Calculated properties

Sc-doped Σ3 (112)[11̄0] symmetric tilt grain boundary in bcc Mo, one solute per 0.73 nm² of boundary area
functional: PBEsol
remark: only its sign in r2SCAN was checked against measurements
Rice-Wang strengthening energy per solute atom (positive = strengthening, negative = embrittling), solute in its most stable site on either fracture surface: -1.25 eV